DFT-LDA run on NbSSe (P3m1, no. 156) finished: DOS within ~0.2 eV of E_F = 0.576 states/eV per atom, mean Fermi speed = 4.715 10⁵ m/s
optB88-vdW run on ZrSnSe4 (P2/m), sheet, 2 layers finished: DOS within ~0.2 eV of E_F = 0.229 states/eV per atom